| Crystal | Space group | System | Method | Surface energy σ [J/m2] |
|---|---|---|---|---|
| CuAg | Cmmm | (001)-oriented surface, 6.9 Å thin film | r2SCAN meta-GGA | 1.30 |